Computed values

tetragonal CoPt(101) on a trigonal Mg₃Sb₂(0001) substrate by r2SCAN+rVV10 with HSE06 band edges (remark: this method failed a lab check: a barrier's change between two metals on one substrate) → Ec − EF at the interface -0.39 eV, EF − Ev at the interface 0.91 eV
trigonal Ti₂O(0001) on a tetragonal Zn₃P₂(101) substrate by r2SCAN+rVV10 with HSE06 band edges (remark: this method failed a lab check: a barrier's change between two metals on one substrate) → Ec − EF at the interface 0.68 eV, EF − Ev at the interface 0.49 eV
ScPt in contact with Cd₂SeTe(001) by r2SCAN with HSE06 band edges (remark: this method failed its lab check) → Ec − EF at the interface -0.12 eV, EF − Ev at the interface 1.22 eV
amorphous Al0.9Er0.1O1.5 on InAlAs2 by r2SCAN with hybrid band edges (remark: a learned potential made the glass; this method failed its lab check; 4f levels left out) → conduction band step from InAlAs₂ to Al₀.₉Er₀.₁O₁.₅ 2.057 eV, valence band step from Al₀.₉Er₀.₁O₁.₅ to InAlAs₂ 3.732 eV
a-Zn₀.₈La₀.₂O₁.₁/GaN interface by r2SCAN with hybrid band edges (remark: a learned potential made the glass; this method failed a lab check: barrier for electrons) → conduction band step from GaN to Zn₀.₈La₀.₂O₁.₁ 0.23 eV
YIn3 on 3C-SiC(110) by r2SCAN with HSE06 band edges (remark: this method failed its lab check) → Ec − EF at the interface 0.76 eV, EF − Ev at the interface 1.46 eV
cubic SrTl(110) on a cubic Ca₃BiN(110) substrate by r2SCAN+rVV10 with HSE06 band edges (remark: this method failed a lab check: a barrier's change between two metals on one substrate) → Ec − EF at the interface 0.68 eV
rutile-type IrO₂(110) on a vacancy-ordered double perovskite Cs₂ZrCl₆(100) substrate by r2SCAN+rVV10 with HSE06 band edges (remark: this method failed a lab check: a barrier's change between two metals on one substrate) → Ec − EF at the interface 1.49 eV, EF − Ev at the interface 3.43 eV
LaGe in contact with H-terminated diamond(001) by r2SCAN with HSE06 band edges (remark: this method failed its lab check) → Ec − EF at the interface 2.35 eV, EF − Ev at the interface 2.95 eV
Sc₃Si₅ in contact with Si(110), with Se segregation by r2SCAN with HSE06 band edges (remark: this method failed its lab check) → Ec − EF at the interface 0.34 eV, EF − Ev at the interface 0.78 eV
Cu(111)/SrHfO₃(001) (orthorhombic perovskite type) by r2SCAN+rVV10 with HSE06 band edges → Ec − EF at the interface 2.25 eV
body-centered cubic W(111) on a corundum-type Cr₂O₃(0001) substrate by r2SCAN+rVV10 with HSE06 band edges (remark: this method failed a lab check: a barrier's change between two metals on one substrate) → Ec − EF at the interface 1.75 eV, EF − Ev at the interface 2.80 eV
tetragonal Pt₂Si(101) on a tetragonal Sr₄P₂O(001) substrate by r2SCAN+rVV10 with HSE06 band edges (remark: this method failed a lab check: a barrier's change between two metals on one substrate) → Ec − EF at the interface 0.67 eV, EF − Ev at the interface 1.23 eV
Ag(111)/LiGaO₂(010) (β-NaFeO2 type) by r2SCAN+rVV10 with HSE06 band edges → Ec − EF at the interface 1.92 eV
FeB₄ in contact with α-Ga₂O₃(0001) by r2SCAN with HSE06 band edges (remark: this method failed its lab check) → Ec − EF at the interface 0.95 eV, EF − Ev at the interface 3.68 eV
Cr₃Ga in contact with Si(110) by r2SCAN with HSE06 band edges (remark: this method failed its lab check) → Ec − EF at the interface 0.57 eV, EF − Ev at the interface 0.55 eV
hexagonal Nb₂AlC(10-10) on an orthorhombic Ag₂GeS₃(100) substrate by r2SCAN+rVV10 with HSE06 band edges (remark: this method failed a lab check: a barrier's change between two metals on one substrate) → Ec − EF at the interface 0.47 eV, EF − Ev at the interface 1.15 eV
Be₅Au in contact with 3C-SiC(110) by r2SCAN with HSE06 band edges (remark: this method failed its lab check) → Ec − EF at the interface 0.58 eV, EF − Ev at the interface 1.64 eV
Ti₂N in contact with 4H-SiC(0001) by r2SCAN with HSE06 band edges (remark: this method failed its lab check) → Ec − EF at the interface 1.26 eV, EF − Ev at the interface 1.88 eV
NiSi on CdS(0001) by r2SCAN with HSE06 band edges (remark: this method failed a lab check: a barrier's change between two contacts on one III–V crystal; this method failed a lab check: a barrier's change between two nitrides or other such compounds on Si or Ge) → Ec − EF at the interface 0.38 eV, EF − Ev at the interface 1.78 eV
C_As at the interface of Al(001) with As-terminated GaAs(001), 1.56·10¹⁴ at./cm² by r2SCAN (remark: an idealized interface; this method failed its lab check on Si and Ge) → electron injection barrier at the contact 0.65 eV, Schottky barrier height to p-type material, φBp 0.31 eV
tetragonal MoSi₂(001) on a cubic RbBr(100) substrate by r2SCAN+rVV10 with HSE06 band edges (remark: this method failed a lab check: a barrier's change between two metals on one substrate) → Ec − EF at the interface 2.57 eV, EF − Ev at the interface 2.79 eV
Mo(110)/Ga₂O₃(100) (β-gallia structure) by r2SCAN+rVV10 with HSE06 band edges → Ec − EF at the interface 0.04 eV
tetragonal TiAl(110) on a monoclinic Ga₂Se₃(010) substrate by r2SCAN+rVV10 with HSE06 band edges (remark: this method failed a lab check: a barrier's change between two metals on one substrate) → Ec − EF at the interface 0.79 eV, EF − Ev at the interface 1.27 eV